First-principles data

| crystal | symmetry | system | theory | result |
|---|---|---|---|---|
| Hf4GaAsN2 | P-6m2 | neutral Ga-on-Hf antisite (site 1 of 2), 32-atom cell | HSE | average DOS within approximately ±0.4 eV of the Fermi level 0.270 states/eV per atom |
| Heusler TaCo2Al | - | W incorporated on the Ta sublattice, 1 out of 8 | GGA-PBEsol | average DOS within approximately ±0.4 eV of the Fermi level 0.590 states/eV per atom; spin polarization ratio near the Fermi energy -14.63 %; total magnetic moment per cell 16.04 μB; largest on-site spin moment 1.026 μB |
| Sc3CAs | #63 | neutral As self-interstitial, 30-atom simulation cell | GGA-PBEsol | average DOS within approximately ±0.4 eV of the Fermi level 0.663 states/eV per atom |
| CaCu2P2 | #139 | neutral missing Cu atom, 25-atom simulation cell | LDA | average DOS within approximately ±0.4 eV of the Fermi level 0.242 states/eV per atom |